DFT results

InCrO3 (R3c)
functional: r2SCAN+U+rVV10
remark: the magnetic order is undecided
net spin moment: 0.60 Bohr magnetons per atom